DFT results

compound; symmetry; system; functional; remark; surface energy σ [J/m²]
tetragonal CrNb4Si3; #140; (101) face, d_slab = 6.6 Å; PET-OMat-S (machine-learned potential); -; 2.26
V2RhPt3; Pmm2; (110) surface, 6.6 Å film; PET-OMat-S (machine-learned potential); -; 1.93
rhombohedral ordered Ga0.2Al0.8As0.2Sb0.8; #160; (11-20) face, d_slab = 8.6 Å; HSE06; doubtful: it includes the strain energy of another functional's geometry; 0.58
Ti4Al5; I4/mmm; (110) surface, 18.3 Å film; OFR2; doubtful: it includes the strain energy of another functional's geometry; 1.94
BaIr; R-3m; (11-20) surface, 4.4 Å film; PBEsol; -; 0.77
CaY3Zr2N6; C2/m; (100) surface, 7.1 Å film; HSE06; doubtful: it includes the strain energy of another functional's geometry; 1.37
BiF3; P-3c1; (0001) surface, 3.6 Å film; HISS; doubtful: it includes the strain energy of another functional's geometry; 0.33
Hf3Zr2CN4; I4/mmm; (110) surface, 4.5 Å film; PET-OMAD-S (machine-learned potential); -; 1.55
monoclinic Nb8Ta3; #12; (001) face, d_slab = 12.4 Å; PET-OMat-S (machine-learned potential); -; 2.34
tetragonal ZnZrSc2; #123; (110) face, d_slab = 4.5 Å; PBEsol; -; 1.33
beta-RbCrCl3; C2/m; (100) surface, 18.0 Å film; MACE-MPA-0 (machine-learned potential); not the ground state; 0.12
tetragonal Ir2DySi2; #139; (100) face, d_slab = 8.1 Å; PBEsol; -; 2.36
SrLaGaO4; I4mm; (100) surface, 5.8 Å film; HSE06; -; 1.22
rhombohedral Sc2MgSe; #166; (11-20) face, d_slab = 7.2 Å; r2SCAN+D3(BJ)-ATM; -; 1.11
tetragonal RhIrLa2B2N2; #115; (001) face, d_slab = 7.5 Å; PET-OMAD-S (machine-learned potential); -; 0.65
monoclinic AuNb4; #12; (100) face, d_slab = 20.2 Å; LDA; doubtful: it includes the strain energy of another functional's geometry; 3.48
TiRu6Si5; Cmmm; (010) surface, 12.4 Å film; r2SCAN+SOC; doubtful: it includes the strain energy of another functional's geometry; 1.65
monoclinic ordered ZnS0.2Se0.4Te0.4; #8; (010) face, d_slab = 8.2 Å; HSE06; -; 0.29
tetragonal Zn3Ag4; #139; (100) face, d_slab = 7.6 Å; HSE06; doubtful: it includes the strain energy of another functional's geometry; 0.98
Al5PAsSb3; Imm2; (010) surface, 8.4 Å film; SG4; doubtful: it includes the strain energy of another functional's geometry; 0.65
tetragonal Pt2Nb; #139; (110) face, d_slab = 9.6 Å; HSE06; doubtful: it includes the strain energy of another functional's geometry; 1.92
tetragonal SnBa4P; #123; (101) face, d_slab = 9.1 Å; PBEsol; -; 0.36
tetragonal Ni8Nb; #139; (100) face, d_slab = 11.2 Å; r²SCAN; doubtful; 2.51
cubic platinum digermanide (PtGe2); #225; (110) face, d_slab = 10.6 Å; PBEsol; -; 0.88